{"compound": "Sr2Rh3PtGa4", "space_group": "P-4m2", "system": "Sn substituting for Ga (site 2 of 3), 1 in 16", "method": "HSE", "substitution energy [eV]": 0.24}
{"compound": "MoOCl3", "space_group": "No. 5", "system": "neutral O monovacancy (V_{O}), supercell size: 30 atoms", "method": "rVV10", "net spin moment of the cell [μB]": 8, "largest spin moment on one atom [μB]": 1.134}
{"compound": "Y3O", "space_group": "No. 182", "system": "neutral N interstitial (N_{i}), supercell size: 24 atoms", "method": "r²SCAN", "density of states within about 0.4 eV of the Fermi level [states/eV per atom]": 1.056}
{"compound": "Pd2Si", "space_group": "P31m", "system": "Ni substituting for Si (site 2 of 2), 1 in 9", "method": "GGA-PBEsol", "density of states within about 0.4 eV of the Fermi level [states/eV per atom]": 0.391}